Within harmonic transition-state theory on rev-vdW-DF2, the reaction N2H4* → NH2NH* + H* on Ru(0001) (remark: this method missed its lab check on barriers) is found to have a log10 k$_{fwd}$ (s⁻¹) at 200 °C of 6.3, a log10 k$_{fwd}$ (s⁻¹) at 300 °C of 7.6, a log10 k$_{fwd}$ (s⁻¹) at 400 °C of 8.4, a log10 of the reverse rate coefficient in s⁻¹ per surface site at 300 °C, for unit coverages of the reacting species of 0.5 and a log10 of the reactive sticking coefficient at 300 °C of 0.0. the bond scission of adsorbed CH$_3$CHCHCH$_2$ that gives CH$_2$CHCHCH$_2$* and H* on iridium (211) was studied in harmonic transition-state theory on optB88-vdW//rev-vdW-DF2 (remark: the same calculation in rev-vdW-DF2 missed its lab check on barriers), where its log10 k$_{fwd}$ (s⁻¹) at 200 °C equals 9.0, its log10 k$_{fwd}$ (s⁻¹) at 300 °C equals 9.7, its log10 k$_{fwd}$ (s⁻¹) at 400 °C equals 10.1 and its log10 of the reverse rate coefficient in s⁻¹ per surface site at 300 °C, for unit coverages of the reacting species equals 4.2. the elementary step MoF5* + SiI3* → MoF4* + SiFI3* on Si-terminated tetragonal MoSi2(112) was studied in harmonic transition-state theory on r2SCAN+rVV10//rev-vdW-DF2 (remark: the same calculation in rev-vdW-DF2 missed its lab check on barriers; only an estimate, as no saddle converged), where its log₁₀(k$_1$/s⁻¹), forward step, per site with θ = 1 for each adsorbed reactant, T = 200 °C equals -20.7, its log₁₀(k$_1$/s⁻¹), forward step, per site with θ = 1 for each adsorbed reactant, T = 300 °C equals -14.7 and its log₁₀(k$_1$/s⁻¹), forward step, per site with θ = 1 for each adsorbed reactant, T = 400 °C equals -10.4. decomposition of adsorbed CCC to adsorbed C2 and adsorbed atomic carbon on Al/Rh-terminated RhAl(110) was studied in harmonic transition-state theory on optB88-vdW//rev-vdW-DF2 (remark: the same calculation in rev-vdW-DF2 missed its lab check on barriers), where its log10 k$_{fwd}$ (s⁻¹) at 200 °C equals -2.6, its log10 k$_{fwd}$ (s⁻¹) at 300 °C equals 0.2, its log10 k$_{fwd}$ (s⁻¹) at 400 °C equals 2.1 and its log10 of the reverse rate coefficient in s⁻¹ per surface site at 300 °C, for unit coverages of the reacting species equals 0.5. Within harmonic transition-state theory on optB88-vdW//rev-vdW-DF2, the reaction Cu(iPr-amd)* → Cu(CH3CH(CH2)NC(CH3)NCH(CH3)CH3)* + H* on Al-terminated θ-CuAl2(001) precovered with 15.9 Al per nm² (1.83 nm² cell, iPr-amd: N,N'-diisopropylacetamidinate) (remark: the same calculation in rev-vdW-DF2 missed its lab check on clean surfaces' barriers; may be too fast, as any rise to the separated fragments isn't counted) is found to have a log10 k$_{fwd}$ (s⁻¹) at 200 °C of -7.5, a log10 k$_{fwd}$ (s⁻¹) at 300 °C of -4.0, a log10 k$_{fwd}$ (s⁻¹) at 400 °C of -1.5 and a log10 of the reactive sticking coefficient at 300 °C of 0.0. Within harmonic transition-state theory on r2SCAN+rVV10//rev-vdW-DF2, splitting of chemisorbed CH$_3$C(CH$_2$)CH$_3$ into adsorbed CH$_3$C(CH$_2$)CH$_2$ and a hydrogen adatom on Al-terminated RuAl(100) (remark: the same calculation in rev-vdW-DF2 missed its lab check on barriers) is found to have a log10 k$_{fwd}$ (s⁻¹) at 200 °C of 1.5, a log10 k$_{fwd}$ (s⁻¹) at 300 °C of 3.5, a log10 k$_{fwd}$ (s⁻¹) at 400 °C of 4.9, a log10 of the reverse rate coefficient in s⁻¹ per surface site at 300 °C, for unit coverages of the reacting species of 0.6 and a log10 of the reactive sticking coefficient at 300 °C of -8.1. Within harmonic transition-state theory on RPBE//rev-vdW-DF2, the dissociation of adsorbed BCl$_2$ into adsorbed BCl and Cl on B-precovered Mo(110) (23.2 B atoms per nm²) (1.12 nm² of surface per periodic cell) is found to have a log10 k$_{fwd}$ (s⁻¹) at 200 °C of 9.4, a log10 k$_{fwd}$ (s⁻¹) at 300 °C of 9.9, a log10 k$_{fwd}$ (s⁻¹) at 400 °C of 10.3 and a log10 of the reverse rate coefficient in s⁻¹ per surface site at 300 °C, for unit coverages of the reacting species of 2.8. Within harmonic transition-state theory on rev-vdW-DF2, H–O bond scission of OH* to H* + O* over Rh(111) (remark: this method missed its lab check on barriers) is found to have a log10 k$_{fwd}$ (s⁻¹) at 200 °C of 4.3, a log10 k$_{fwd}$ (s⁻¹) at 300 °C of 5.8, a log10 k$_{fwd}$ (s⁻¹) at 400 °C of 6.9 and a log10 of the reverse rate coefficient in s⁻¹ per surface site at 300 °C, for unit coverages of the reacting species of 2.9. the reaction Ni(CH2CHCH2)(Cp)* → Ni(Cp)* + CH2CHCH2* on Al/Ni-terminated NiAl(110) precovered with 2.1 CH2CHCH2 per nm² (0.94 nm² cell) was studied in harmonic transition-state theory on rev-vdW-DF2 (remark: this method missed its lab check on clean surfaces' barriers; DFT didn't follow the whole path; may be too fast, as any rise to the separated fragments isn't counted), where its log10 k$_{fwd}$ (s⁻¹) at 200 °C equals 2.7, its log10 k$_{fwd}$ (s⁻¹) at 300 °C equals 4.5, its log10 k$_{fwd}$ (s⁻¹) at 400 °C equals 5.8 and its decadic logarithm of the reactive sticking coefficient at 300 °C in the absence of blocking by the layer equals -7.0. Within harmonic transition-state theory on rev-vdW-DF2, SiI$_3$OCH(CH$_2$N(CH$_3$)$_2$)(CH$_3$)* → SiI$_2$OCH(CH$_2$N(CH$_3$)$_2$)(CH$_3$)* + I* on the Ni/Si-terminated NiSi(111) surface (remark: this method missed its lab check on barriers; it probably has a faster way to split) is found to have a log10 k$_{fwd}$ (s⁻¹) at 200 °C of 10.4, a log10 k$_{fwd}$ (s⁻¹) at 300 °C of 10.9, a log10 k$_{fwd}$ (s⁻¹) at 400 °C of 11.2, a log10 of the reverse rate coefficient in s⁻¹ per surface site at 300 °C, for unit coverages of the reacting species of -2.7 and a log10 of the reactive sticking coefficient at 300 °C of 0.0. the reaction CCCCC* → CCC* + C2* on Ru/Si-terminated CsCl-type RuSi(110) was studied in harmonic transition-state theory on rev-vdW-DF2 (remark: this method missed its lab check on barriers; the surface itself rearranges), where its log10 k$_{fwd}$ (s⁻¹) at 200 °C equals -4.0, its log10 k$_{fwd}$ (s⁻¹) at 300 °C equals -1.2, its log10 k$_{fwd}$ (s⁻¹) at 400 °C equals 0.8 and its log10 of the reverse rate coefficient in s⁻¹ per surface site at 300 °C, for unit coverages of the reacting species equals 2.2. Within harmonic transition-state theory on optB88-vdW//rev-vdW-DF2, the elementary step CCCHCHO* + O* → CCCHCO* + OH* on Cu(111) (remark: the same calculation in rev-vdW-DF2 missed its lab check on barriers) is found to have a log₁₀(k$_1$/s⁻¹), forward step, per site with θ = 1 for each adsorbed reactant, T = 200 °C of -2.0, a log₁₀(k$_1$/s⁻¹), forward step, per site with θ = 1 for each adsorbed reactant, T = 300 °C of 0.6, a log₁₀(k$_1$/s⁻¹), forward step, per site with θ = 1 for each adsorbed reactant, T = 400 °C of 2.4 and a log10 of the reverse rate coefficient in s⁻¹ per surface site at 300 °C, for unit coverages of the reacting species of 3.1. the elementary step *SiH$_2$N(C(CH$_3$)(NCH(CH$_3$)$_2$))(CH(CH$_3$)$_2$) → *SiHN(C(CH$_3$)(NCH(CH$_3$)$_2$))(CH(CH$_3$)$_2$) + *H on δ-Ni$_2$Si(100) (Ni-terminated, axes b < a < c) was studied in harmonic transition-state theory on rev-vdW-DF2 (remark: this method missed its lab check on barriers), where its log10 k$_{fwd}$ (s⁻¹) at 200 °C equals 10.4, its log10 k$_{fwd}$ (s⁻¹) at 300 °C equals 10.9, its log10 k$_{fwd}$ (s⁻¹) at 400 °C equals 11.2 and its log10 of the reverse rate coefficient in s⁻¹ per surface site at 300 °C, for unit coverages of the reacting species equals 11.0. the reaction AlH3Br* → AlH3* + Br* on W(110) was studied in harmonic transition-state theory on RPBE//rev-vdW-DF2, where its log10 k$_{fwd}$ (s⁻¹) at 200 °C equals 3.2, its log10 k$_{fwd}$ (s⁻¹) at 300 °C equals 4.7, its log10 k$_{fwd}$ (s⁻¹) at 400 °C equals 5.8 and its log10 of the reverse rate coefficient in s⁻¹ per surface site at 300 °C, for unit coverages of the reacting species equals 4.7. the reaction Ni(acac)2* + H* → Ni(acac)* + Hacac* on Si-terminated NiSi2(111) (Hacac: acetylacetone (enol), acac: acetylacetonate) was studied in harmonic transition-state theory on rev-vdW-DF2 (remark: this method missed its lab check on barriers; the path may rise further; only an estimate, as no saddle converged), where its log₁₀(k$_1$/s⁻¹), forward step, per site with θ = 1 for each adsorbed reactant, T = 200 °C equals 1.3, its log₁₀(k$_1$/s⁻¹), forward step, per site with θ = 1 for each adsorbed reactant, T = 300 °C equals 2.9, its log₁₀(k$_1$/s⁻¹), forward step, per site with θ = 1 for each adsorbed reactant, T = 400 °C equals 4.0 and its log10 of the reverse rate coefficient in s⁻¹ per surface site at 300 °C, for unit coverages of the reacting species equals -7.7. Within harmonic transition-state theory on rev-vdW-DF2, the reaction cyclo[C(CH3)(SiH3)CHCHCHCH]* → (MeCp)* + SiH3* on Sc/Si-terminated ScSi(010) (axes c < a < b) (remark: this method missed its lab check on barriers; the program warned about an electronic state; it probably has a faster way to split) is found to have a log10 k$_{fwd}$ (s⁻¹) at 200 °C of 8.9, a log10 k$_{fwd}$ (s⁻¹) at 300 °C of 9.7, a log10 k$_{fwd}$ (s⁻¹) at 400 °C of 10.3, a log10 of the reverse rate coefficient in s⁻¹ per surface site at 300 °C, for unit coverages of the reacting species of -1.5 and a log10 of the reactive sticking coefficient at 300 °C of 0.0. Within harmonic transition-state theory on r2SCAN+rVV10//rev-vdW-DF2, the reaction Ti(cyclo[CCHCHCHCH])(Cp)* → Ti(Cp)* + cyclo[CCHCHCHCH]* on Si-terminated C54-TiSi2(111) (remark: the same calculation in rev-vdW-DF2 missed its lab check on barriers) is found to have a log10 k$_{fwd}$ (s⁻¹) at 200 °C of 2.3, a log10 k$_{fwd}$ (s⁻¹) at 300 °C of 4.3 and a log10 k$_{fwd}$ (s⁻¹) at 400 °C of 5.8.